Computed values

Re_3 on clean NiAl(110), most stable configuration found, no reaction with the surface / r²SCAN+rVV10 (remark: this method missed its lab check) / binding energy per atom against isolated adatoms (positive if bound) 1.19 eV / energy to detach one atom as an isolated adatom 2.09 eV / energy per atom relative to the bulk metal 2.67 eV / binding energy per atom against free atoms (positive if bound) 5.29 eV
3-atom Ir cluster on H-covered Ge(100)-(2×1), each dimer atom bearing one H, putative global minimum, including any reaction with the surface / rev-vdW-DF2 (remark: the same calculation in r2SCAN+rVV10 missed its lab check; it reacts with the surface, and a lower structure may well be missing) / binding energy per atom against isolated adatoms (positive if bound) 0.53 eV / energy per atom relative to the bulk metal 0.94 eV
a 4-atom In cluster on monolayer 1T-PtSe2, lowest form found, unreacted with the surface / r²SCAN+rVV10 (remark: this method missed its lab check) / binding energy per atom against isolated adatoms (positive if bound) 0.16 eV / energy to detach one atom as an isolated adatom 0.41 eV / binding energy per atom against free atoms (positive if bound) 1.98 eV / energy to split into adsorbed clusters of 2 and 2 atoms 0.61 eV
Re_3 on clean MgO(100), most stable configuration found, no reaction with the surface / rev-vdW-DF2 (remark: the same calculation in r2SCAN+rVV10 missed its lab check) / binding energy per atom against isolated adatoms (positive if bound) 2.69 eV / energy to detach one atom as an isolated adatom 4.02 eV / energy per atom relative to the bulk metal 4.44 eV / binding energy per atom against free atoms (positive if bound) 3.65 eV
Nb_3 cluster on TiN(111) with NH at 100% of the next-layer N sites, most stable configuration found, no reaction with the surface / RPBE (remark: the same calculation in r2SCAN+rVV10 missed its lab check; rests on an intact structure that is metastable against reacting with the surface; an idealized termination) / binding energy per atom against isolated adatoms (positive if bound) 0.26 eV / energy to detach one atom as an isolated adatom 0.49 eV / energy per atom relative to the bulk metal 1.90 eV / binding energy per atom against free atoms (positive if bound) 4.48 eV
Ni_2 cluster on α-cristobalite SiO₂(101) (2.4 OSiMe3/nm², 2.4 OH/nm²), most stable configuration found, no reaction with the surface / DFT-PBEsol (remark: the same calculation in r2SCAN+rVV10 missed its lab check; may include a change of the surface itself; an atom lies within the surface; rests on an intact structure that is metastable against reacting with the surface) / binding energy per atom against isolated adatoms (positive if bound) -0.15 eV / energy to detach one atom as an isolated adatom -0.30 eV
Ni_4 on clean rutile TiO₂(110), most stable configuration found, no reaction with the surface / r²SCAN+rVV10 (remark: this method missed its lab check; depends on the slab's thickness) / binding energy per atom against isolated adatoms (positive if bound) 0.56 eV / energy to detach one atom as an isolated adatom 0.79 eV / energy per atom relative to the bulk metal 1.65 eV / binding energy per atom against free atoms (positive if bound) 3.20 eV / energy to split into adsorbed clusters of 2 and 2 atoms 0.88 eV
a 2-atom Bi cluster on bare GaN(10-10), lowest form found, unreacted with the surface / r²SCAN+rVV10 (remark: this method missed its lab check) / binding energy per atom against isolated adatoms (positive if bound) 0.66 eV / energy to detach one atom as an isolated adatom 1.31 eV / binding energy per atom against free atoms (positive if bound) 2.76 eV
clean m-WO₃(001) surface with an adsorbed Cu_6 cluster, most stable configuration found, no reaction with the surface / DFT-PBEsol (remark: the same calculation in r2SCAN+rVV10 missed its lab check) / binding energy per atom against isolated adatoms (positive if bound) -0.36 eV / energy to detach one atom as an isolated adatom 0.16 eV / energy per atom relative to the bulk metal 0.90 eV / binding energy per atom against free atoms (positive if bound) 3.17 eV / energy to split into adsorbed clusters of 4 and 2 atoms 0.29 eV / energy to split into adsorbed clusters of 3 and 3 atoms 0.45 eV
3-atom platinum cluster on the (111) surface of silicon, each top Si atom capped by one H, putative global minimum, including any reaction with the surface / r²SCAN+rVV10 (remark: this method missed its lab check; it reacts with the surface, and a lower structure may well be missing) / binding energy per atom against isolated adatoms (positive if bound) 0.46 eV / energy per atom relative to the bulk metal 0.73 eV
cluster of 4 Zn atoms on a MoTe₂ monolayer, most stable configuration found, no reaction with the surface / DFT-PBEsol (remark: the same calculation in r2SCAN+rVV10 missed its lab check) / binding energy per atom against isolated adatoms (positive if bound) 0.31 eV / energy to detach one atom as an isolated adatom 0.37 eV / energy per atom relative to the bulk metal 1.07 eV / binding energy per atom against free atoms (positive if bound) 0.51 eV / energy to split into adsorbed clusters of 2 and 2 atoms 0.70 eV
Au_4 on clean InP(110), most stable configuration found, no reaction with the surface / HSE06+D3(BJ)//r²SCAN+rVV10 (remark: the same calculation in r2SCAN+rVV10 missed its lab check; rests on an intact structure that is metastable against reacting with the surface; the flat form isn't level) / binding energy per atom against isolated adatoms (positive if bound) 0.61 eV / binding energy per atom against free atoms (positive if bound) 2.97 eV / energy to split into adsorbed clusters of 2 and 2 atoms 0.04 eV
Ir(111)-supported Pd4 cluster, most stable configuration found, no reaction with the surface / RPBE (remark: the same calculation in r2SCAN+rVV10 missed its lab check) / binding energy per atom against isolated adatoms (positive if bound) 0.13 eV / energy to detach one atom as an isolated adatom 0.20 eV / binding energy per atom against free atoms (positive if bound) 3.07 eV / energy to split into adsorbed clusters of 2 and 2 atoms 0.31 eV
4-atom tin cluster supported on bare β-Si₃N₄(0001), most stable configuration found, no reaction with the surface / r²SCAN+rVV10 (remark: this method missed its lab check; the surface is metastable, as it has a lower form) / binding energy per atom against isolated adatoms (positive if bound) 0.39 eV / binding energy per atom against free atoms (positive if bound) 4.40 eV / energy to split into adsorbed clusters of 2 and 2 atoms 0.57 eV
adsorbed W4 cluster on otherwise adsorbate-free wurtzite ZnO(101̄0), most stable configuration found, no reaction with the surface / DFT-PBEsol (remark: the same calculation in r2SCAN+rVV10 missed its lab check; rests on an intact structure that is metastable against reacting with the surface) / binding energy per atom against isolated adatoms (positive if bound) 2.22 eV / energy to detach one atom as an isolated adatom 3.45 eV
a 5-atom Mg cluster on bare tetragonal W2N(001), of the β-Mo2N type, lowest form found, unreacted with the surface / RPBE (remark: the same calculation in r2SCAN+rVV10 missed its lab check; a larger cell may hold a lower, longer shape; the surface is metastable, as it has a lower form) / binding energy per atom against isolated adatoms (positive if bound) 0.31 eV / energy to detach one atom as an isolated adatom 0.30 eV / energy per atom relative to the bulk metal -0.40 eV / binding energy per atom against free atoms (positive if bound) 1.74 eV / energy to split into adsorbed clusters of 3 and 2 atoms 0.63 eV
Re_2 cluster on the clean Ta-terminated θ-TaN(0001) surface, most stable configuration found, no reaction with the surface / RPBE (remark: the same calculation in r2SCAN+rVV10 missed its lab check) / binding energy per atom against isolated adatoms (positive if bound) -0.09 eV / energy to detach one atom as an isolated adatom -0.19 eV / energy per atom relative to the bulk metal 0.89 eV / binding energy per atom against free atoms (positive if bound) 6.15 eV
4-atom ruthenium cluster supported on fluorinated α-Al₂O₃(0001) at a bridging fluorine coverage of 15.3 nm⁻², most stable configuration found, no reaction with the surface / HSE06+D3(BJ)//r²SCAN+rVV10 (remark: the same calculation in r2SCAN+rVV10 missed its lab check; its magnetic state differs between methods) / binding energy per atom against isolated adatoms (positive if bound) 1.86 eV / binding energy per atom against free atoms (positive if bound) 2.16 eV / energy to split into adsorbed clusters of 2 and 2 atoms 3.78 eV
a 2-atom Mg cluster on Pt(111), lowest form found, unreacted with the surface / DFT-PBEsol (remark: the same calculation in r2SCAN+rVV10 missed its lab check) / binding energy per atom against isolated adatoms (positive if bound) -0.13 eV / energy to detach one atom as an isolated adatom -0.26 eV / energy per atom relative to the bulk metal -1.41 eV / binding energy per atom against free atoms (positive if bound) 3.13 eV
Nb_2/m-HfO₂(1̄11) with 2.3 terminal OH/nm² and 2.3 bridging OH/nm², most stable configuration found, no reaction with the surface / r²SCAN+rVV10 (remark: this method missed its lab check; rests on an intact structure that is metastable against reacting with the surface) / binding energy per atom against isolated adatoms (positive if bound) 0.98 eV / energy to detach one atom as an isolated adatom 1.96 eV / energy per atom relative to the bulk metal 2.99 eV / binding energy per atom against free atoms (positive if bound) 3.77 eV
cluster of 5 Bi atoms on a WS₂ monolayer, most stable configuration found, no reaction with the surface / DFT-PBEsol (remark: the same calculation in r2SCAN+rVV10 missed its lab check) / binding energy per atom against isolated adatoms (positive if bound) 2.11 eV / energy to detach one atom as an isolated adatom 1.58 eV / binding energy per atom against free atoms (positive if bound) 2.34 eV / energy to split into adsorbed clusters of 3 and 2 atoms 2.52 eV